First-principles data

1. Mo3S2Te4 (space group P3m1, no. 156), P = 1.5 GPa: r2SCAN+D3(BJ) (V − V_0)/V_0 -3.500 %
2. Sn2Si5C4Ge3 (space group R3m, no. 160), P = 0.5 GPa: r2SCAN+rVV10 (V − V_0)/V_0 -0.918 %
3. pre-perovskite PbTiO3 (space group I4/m), at 15 GPa: r2SCAN meta-GGA (V − V_0)/V_0 -14.58 %
4. Pb4Zn3Se7 (space group R3m), at 2 GPa: DFT (PBEsol) (V − V_0)/V_0 -2.961 %
5. Hf5TaVC3 (space group P3m1), at 1.5 GPa: r2SCAN meta-GGA (V − V_0)/V_0 -1.074 %
6. OCl2 (space group I41/amd, no. 141), P = 0.5 GPa: HSE06+D3 (V − V_0)/V_0 -7.951 %
7. Nb2Mo2CN3 (space group P3m1), at 3 GPa: r2SCAN meta-GGA (V − V_0)/V_0 -0.901 %
8. RhNi3Cu4 (space group I4/mmm), at 5 GPa: r2SCAN meta-GGA (V − V_0)/V_0 -2.388 %
9. Ti3MoSi4C8 (space group R3m, no. 160), P = 6 GPa: r2SCAN meta-GGA (V − V_0)/V_0 -2.811 %
10. CO2 (carbon dioxide) (space group R-3c, no. 167), P = 2 GPa: HSE06+D3 (V − V_0)/V_0 -15.26 %
11. beta-diniobium carbide (space group P-31m, no. 162), P = 9 GPa: r2SCAN meta-GGA (V − V_0)/V_0 -3.303 %
12. HfZrSnSe6 (space group P3m1, no. 156), P = 1 GPa: DFT (PBEsol) (V − V_0)/V_0 -1.785 %
13. LaSH (space group P-6m2, no. 187), P = 12 GPa: HSE06 hybrid DFT (V − V_0)/V_0 -10.76 %
14. Ti2TaC (space group P63/mmc, no. 194), P = 20 GPa: r2SCAN meta-GGA (V − V_0)/V_0 -9.102 %
15. Y2W (space group I4/mmm, no. 139), P = 8 GPa: r2SCAN meta-GGA (V − V_0)/V_0 -11.84 %
16. OF2 (space group Pnma), at 2 GPa: r2SCAN+D3(BJ) (remark: doubtful: the pseudopotential, basis or grid may have caused an error) (V − V_0)/V_0 -11.13 %
17. CB4Cl6O (space group R3m, no. 160), P = 1 GPa: HSE06+D3 (V − V_0)/V_0 -10.62 %
18. Hf3Mo2C2N3 (space group R3m, no. 160), P = 5 GPa: r2SCAN meta-GGA (V − V_0)/V_0 -1.920 %
19. PbMgSSe (space group R3m, no. 160), P = 2 GPa: r2SCAN meta-GGA (V − V_0)/V_0 -2.973 %
20. In4BiS3 (space group I4/mmm, no. 139), P = 3 GPa: r2SCAN meta-GGA (V − V_0)/V_0 -4.516 %
21. InGa3S4 (space group R3m, no. 160), P = 2 GPa: r2SCAN+D3(BJ) (V − V_0)/V_0 -4.907 %
22. C24H10F24N10Rh2 (space group P-1, no. 2), P = 0.5 GPa: rVV10 (V − V_0)/V_0 -3.591 %
23. Sc3NiZn2 (space group P-3m1), at 3 GPa: r2SCAN meta-GGA (V − V_0)/V_0 -2.981 %
24. NaBrF2 (space group R-3m, no. 166), P = 10 GPa: HSE06 hybrid DFT (V − V_0)/V_0 -19.53 %